DFT results

Q: What does HISS give for an As vacancy near the HfO2/Ga-terminated GaAs(001) interface (7.6 Å deep in GaAs, measured from interface 1 (upper cation-terminated (001) face of GaAs against HfO2), 4 Ga neighbours) (remark: one site in one model; a metastable level in HSE06; the defect moves or rebonds away from this site; includes a wider rearrangement of the stack; the same calculation in HSE06 missed its lab check)?
A: The transition level above valence band of GaAs (-2/-3) is 0.90 eV.